DFT results

The reaction SnH3* → SnH2* + H* (decomposition of an adsorbed fragment; the group's H moves to a surface Si atom that is three or more bonds from its site, and its Sn atom bonds to a surface Si atom that is two bonds from its site) at the two atoms of one dimer (Si-SnH3 and Si-H) on otherwise clean Si0.5Ge0.5(001)-2×1, strained to the lattice of Si (−2.0%) (2.36 nm² cell) was studied in RPBE//r²SCAN+rVV10 (remark: not checked against measurements; a state with two lone dangling bonds may have a lower, spin-polarized form; one random arrangement of the alloy), where its energy change of the reaction equals -0.74 eV.

Within r²SCAN+rVV10, Ga-doped BaZrO3 perovskite with 1 Ga on Zr sites and 1 interstitial hydrogen per 8 f.u. (lowest-energy configuration found, zero stress, space group Pm, pseudocubic axes with a ≤ b ≤ c) (remark: not checked against measurements; its symmetry isn't settled) is found to have a lattice parameter a of 4.164 Å, a b-axis length of 4.179 Å, a lattice parameter c of 4.192 Å, a V per formula unit of 72.95 Å3, an average cation–anion–cation bond angle between linked octahedra of 175.9 ° and a maximum absolute deviation of the lattice angles α, β, γ from 90° of 0.5 °.